O5 Ta2 in Pmm2, -1% (001) biaxial strain; PBE; hole mass (harmonic mean over directions) 1.906 m_e; energy relative to the unstrained cell 3.065 meV/atom; mean in-plane stress, positive in tension -3.593 GPa
Ge1 Si1 in Fm-3m; RPBE; density of states at the Fermi level 0.465 states/eV per atom; mean Fermi velocity 13.77 10⁵ m/s